Formula, Symmetry, Functional, Bulk modulus [GPa]
YZrSnC, #187, PBEsol, 110
CuNi4Zn5, #123, MACE-MPA-0 (machine-learned potential), 138
CaTiZnGa, #216, MACE-MPA-0 (machine-learned potential), 56
Co3Al2Ga, #164, PET-OMAD-S (machine-learned potential), 181
LiCa4Al3N6, #229, PBEsol, 68
PtPdCoNi, #74, PBEsol, 231
Ga2B2As3Sb, R3m, LDA, 91
CaGeIn4Se8, R3m, PBEsol, 50
HfSnS3Te, #156, rVV10, 34
Li5Pt, #189, vdW-DF3-opt2, 34
ordered OsSi0.75Ge0.25, #146, PBEsol, 223
LuIr, #194, PBEsol, 127
PtRhCuAl3, Pmm2, PBEsol, 139
MgAsSe3, R-3, rVV10, 29
Cs2NbF4, #139, PET-OMat-S (machine-learned potential), 31
Y3Pd2Ga, #123, PBEsol, 87